Within r2SCAN meta-GGA, Al3 Ni1 Ti2 in P63/mmc, no. 194 (remark: doubtful) is found to have a Voigt–Reuss–Hill shear modulus of 101.5 GPa, a Hill Young's modulus EH of 242.7 GPa, a C11 of 262.8 GPa, a C12 of 57.35 GPa, a C13 of 71.23 GPa and a C33 of 274.4 GPa.

Within r2SCAN+rVV10, CsKMgSnS4 in I222 is found to have a mean atomic volume of 27.2 Å³/atom.

The (110) surface of rutile MoO2 in P42/mnm (6.9 Å film) was studied in PBEsol+DMFT, where its largest lasting magnetic moment of any d shell in the paramagnetic regime equals 0.242 Bohr magnetons, its max. instantaneous d moment equals 1.662 Bohr magnetons and its quasi-particle mass in units of the bare band mass equals 1.231.

The (11-20) surface of Mg4Ag3Ge in R-3m (4.7 Å film) was studied in HSE06 hybrid DFT (remark: doubtful: it includes the strain energy of another functional's geometry), where its surface formation energy equals 0.75 J m-2.